{"formula": "rutile vanadium dioxide", "measured": "VO2 (P21/c): band gap 0.6 eV", "xc": "HSE12s", "remark": "doubtful", "calculated Eg [eV]": 1.01}
{"formula": "Ca2Ga4O7S", "sg": "R3m", "xc": "WC", "calculated Eg [eV]": 2.01}
{"formula": "Ca2NbO7Ta", "sg": "Cm", "xc": "HSE", "calculated Eg [eV]": 5.90}
{"formula": "Mg5SSe2Te3Zn", "sg": "Pm", "xc": "HSE", "calculated Eg [eV]": 2.53}
{"formula": "CsZn2", "sg": "Imma", "xc": "HSEsol+SOC", "calculated Eg [eV]": 0.00}
{"formula": "ScPdAu", "sg": "I4mm", "xc": "DFT-LDA", "calculated Eg [eV]": 0.00}
{"formula": "lonsdaleite germanium", "case": "+0.8% biaxial strain in the (0001) plane", "xc": "HSE", "calculated Eg [eV]": 0.17}
{"formula": "ZnIr2Te4", "sg": "Fd-3m", "xc": "SCAN0", "calculated Eg [eV]": 1.67}
{"formula": "IO6ScSn", "sg": "P312", "case": "-1.2% biaxial strain in the (0001) plane", "xc": "HISS", "calculated Eg [eV]": 2.65}
{"formula": "BiSb3SeTe5", "sg": "Pm", "xc": "HSE06+D3(BJ)", "calculated Eg [eV]": 0.15}
{"formula": "AuCa2P", "sg": "R3m", "case": "on the lattice of Ba2AuP", "xc": "GGA-PBEsol", "calculated Eg [eV]": 1.15}
{"formula": "Lu3S2Se", "sg": "P-3m1", "xc": "optB88-vdW", "calculated Eg [eV]": 0.00}
{"formula": "Al2STe2", "sg": "Imm2", "case": "on the lattice of Ga2STe2", "xc": "r²SCAN", "calculated Eg [eV]": 2.78}
{"formula": "Al2As3In6Sb5", "sg": "Cm", "xc": "vdW-DF3-opt2", "calculated Eg [eV]": 0.00}
{"formula": "Ag5AuHf6", "sg": "Cmm2", "xc": "HSE", "calculated Eg [eV]": 0.00}
{"formula": "AlGeNaO4", "sg": "I-4", "xc": "SCAN+rVV10", "calculated Eg [eV]": 4.69}
{"formula": "S4Se2Sn2Zr", "sg": "Cm", "xc": "MN15-L", "calculated Eg [eV]": 0.97}
{"formula": "Br6MnPt", "sg": "R-3", "xc": "HSE", "calculated Eg [eV]": 2.11}
{"formula": "BBaBrO3Pb", "sg": "P3", "case": "+2.4% biaxial strain in the (0001) plane, other dimensions held", "xc": "r²SCAN", "calculated Eg [eV]": 4.42}
{"formula": "ZnAl2O4 spinel", "sg": "Fd-3m", "case": "-1.5% biaxial strain in the (001) plane", "xc": "PBEsol+D3(BJ)", "calculated Eg [eV]": 4.24}
{"formula": "F6MnPt", "sg": "R-3", "case": "+3% uniaxial strain along [11-20]", "xc": "GGA-PBEsol", "calculated Eg [eV]": 0.71}
{"formula": "Ge2La2Se", "sg": "R-3m", "case": "at 4 GPa", "xc": "HSE", "calculated Eg [eV]": 0.00}
{"formula": "inverse perovskite Ba3PbO", "sg": "Pm-3m", "xc": "B3PW91", "calculated Eg [eV]": 0.00}
{"formula": "iodine trichloride", "sg": "P-1", "case": "at 6 GPa", "xc": "HISS", "calculated Eg [eV]": 3.01}
{"formula": "LaSSeTl", "sg": "R3m", "xc": "DD-RSH-CAM", "calculated Eg [eV]": 2.68}
{"formula": "Ag2Ga2S3Te", "sg": "C2", "case": "+1.5% biaxial strain in the (010) plane", "xc": "OFR2", "calculated Eg [eV]": 0.97}
{"formula": "AgTi2", "sg": "I4/mmm", "case": "-1% uniaxial strain along [001]", "xc": "HSE", "calculated Eg [eV]": 0.00}
{"formula": "Bi2SSc3", "sg": "Immm", "xc": "HSE", "calculated Eg [eV]": 0.00}
{"formula": "AuAsS2", "sg": "Pm", "case": "on the lattice of AuPS2", "xc": "r2SCAN+D3(BJ)", "calculated Eg [eV]": 0.45}
{"formula": "Al2CO", "sg": "I-42d", "xc": "HSE", "calculated Eg [eV]": 2.83}
{"formula": "Ga5In3S3Se5", "sg": "P3m1", "xc": "HSE06+D3(BJ)", "calculated Eg [eV]": 1.63}
{"formula": "MgCdVO4", "sg": "Cm", "xc": "HSE", "calculated Eg [eV]": 3.12}